Computed values

otherwise clean Si(001)-(2×1) surface, reaction Si2H5* → SiH2* + SiH3* (decomposition of an adsorbed fragment; the group's SiH3 moves to a surface Si atom that is three or more bonds from its site, and its Si atom bonds to a surface Si atom that is two bonds from its site) at the two atoms of one dimer (Si-Si2H5 and Si-H), 2.36 nm² cell
functional: r2SCAN+rVV10
remark: not checked against measurements
ΔE<sub>r</sub> to the product at the lowest-energy site found: -0.93 eV

Ta(NH<sub>2</sub>)I<sub>4</sub>_ad + H_ad → Ta(NH<sub>2</sub>)I<sub>3</sub>_ad + HI_ad on TaN(10-11) (ε phase, N-terminated)
functional: r2SCAN+rVV10//rev-vdW-DF2
remark: this method puts whole depositions too far uphill
reaction energy with each species adsorbed separately: 1.35 eV

Rh(PF<sub>3</sub>)<sub>4</sub>* → Rh(PF<sub>3</sub>)<sub>3</sub>* + PF<sub>3</sub>* on Al/Rh-terminated RhAl(110)
functional: RPBE//rev-vdW-DF2
remark: this method puts whole depositions too far uphill
reaction energy with each species adsorbed separately: -2.27 eV

the reaction CH3C(CH)CHC(CH3)CH2O* → CH3C(C)CHC(CH3)CH2O* + H* on Ru(0001)
functional: RPBE//rev-vdW-DF2
remark: not checked against measurements
reaction energy with each species adsorbed separately: -0.38 eV

clean Si<sub>0.75</sub>Ge<sub>0.25</sub>(001)-(2×1) with a<sub>in</sub>-plane = a_Si (ε = −1.0%), reaction AsH3(g) → AsH2* + H* (dissociative adsorption) at the two atoms of one dimer (bare Ge and bare Ge), 2.36 nm² cell
functional: r2SCAN+rVV10
remark: not checked against measurements; one random arrangement of the alloy
reaction energy from separated reactants to product: -1.80 eV

reaction Mo(Cp)* → Mo* + (Cp)* on Mo(110) precovered with 10.7 O per nm², 1.12 nm² cell
functional: r2SCAN+rVV10//rev-vdW-DF2
remark: this method puts whole depositions too far uphill; the layer rearranges into a higher form than its reference, and a lower one may exist; the layer has a lower arrangement that the search missed
reaction energy with each species adsorbed separately: 1.12 eV

(110) surface of tungsten carrying 3.5 I per nm² on the terrace, etch step *WI3 + *I → WI4(g) (the W is an adatom, and takes I from the terrace), 1.13 nm² cell
functional: RPBE//r2SCAN+rVV10
remark: not checked against measurements; other bonds change too
reaction energy with the products still adsorbed: 0.21 eV

reaction Ni(iPr-dad)* → Ni(CH3CH(CH3)NCHCNCH(CH3)CH3)* + H* on Si-terminated NiSi2(111), iPr-dad: 1,4-diisopropyl-1,4-diazabutadiene
functional: r2SCAN+rVV10//rev-vdW-DF2
remark: this method puts whole depositions too far uphill
reaction energy with each species adsorbed separately: 0.50 eV